Calculated properties

DFT-r2SCAN predicts that Cr4GaAlC2 (P-6m2) has a crystallographic density D$_x$ of 6.04 g/cm^3, an energy relative to the most stable decomposition products of 1 meV/atom, a crystal binding energy relative to isolated atoms of 4.56 eV/atom and a DOS at E$_F$ of 0.46 per eV per atom. DFT-r2SCAN predicts that Zn$_3$BeO$_4$ (I$\bar{4}$2m) has a crystallographic density D$_x$ of 5.40 g/cm^3, an energy relative to the most stable decomposition products of 39 meV/atom and a crystal binding energy relative to isolated atoms of 4.35 eV/atom. DFT-r2SCAN predicts that Cd$_2$ZnSe$_3$ (Cmc2$_1$) has a magnetic moment per atom of 0.00 μ_B/atom. derived from HSE06, and from the study of doping limits (r2SCAN+rVV10, against HSE06's band edges) gives Cd$_3$BeS$_4$ (I$\bar{4}$2m) an energy difference between the n-type and p-type doping limits of 3.04 eV.